## low-density amorphous InGaZnO₄ (5.24 g/cm³), O atom (bonded to 1 In and 2 Ga at 1.85 to 2.09 Å), non-defective cell, melt-quench realization 5
r²SCAN results
remark: such values missed their lab check; a learned potential made the glass
¹⁷O quadrupole coupling C_Q (eQV_zz/h): 5.44 MHz
asymmetry parameter of the nuclear quadrupole interaction: 0.29